First-principles data

With LAK on r2SCAN geometries, we obtain for a Ga atom (bonded to 4 O at 1.81 to 1.89 Å) (the 4th highest in coupling of 4 such) in low-density a-InGaZnO₄ (ρ = 4.75 g/cm³) (quenched sample no. 8, free of defects) (remark: such values missed their lab check; a learned potential made the glass) a quadrupole coupling C_Q of ⁷¹Ga of -13.9 MHz. With LAK on r2SCAN geometries, we obtain for a Ga atom (bonded to 4 O; to 5 O without the defect; 2.20 Å from the defect) at an O vacancy holding one H (charge +1; as H on metal; the missing O was bonded to 3 Ga; nearest metals Ga at 1.7 Å, Ga at 1.8 Å, Ga at 2.2 Å, Ga at 3.5 Å and Ga at 3.5 Å) in amorphous Ga-Zn oxide (Ga:Zn = 5:1) (remark: such values missed their lab check; a learned potential made the glass) a quadrupole coupling C_Q of ⁷¹Ga of 24.7 MHz.